compound, system, method, remark, G(reactant complex) − G(separated reactants) at 25 °C [kJ mol⁻¹], Gibbs free energy difference ΔG at 25 °C of transition state 1 (Ge-F formation accompanied by H transfer) with respect to the sum of the isolated reactants [kJ mol⁻¹], ΔG of the adduct intermediate with respect to the separate reactants at 25 °C [kJ mol⁻¹], "relative Gibbs energy of TS2 (Ge-F cleavage and H transfer, 25 °C, separated reactants = 0) [kJ mol⁻¹]", "product-complex free energy at 25 °C, referenced to the free reactants [kJ mol⁻¹]"
germanium–fluorine bond cleavage in Ge(OH)3-F by HF under aqueous conditions, "microsolvated by 3 extra waters, 1 mol/L etchant, associative route", ωB97M-V/C-PCM//B3LYP-D4, this method missed its lab check, 19.5, 25.4, 4.9, 24.3, 19.6